Compound & Space group & Functional & Remark & Energy of mixing from GaP and GaN in the F-43m structure [meV/atom] \\
\hline
Ga$_4$P$_3$N & P$\bar{4}$3m & r2SCAN & doubtful: it includes the strain energy of another functional's geometry & 165.5 \\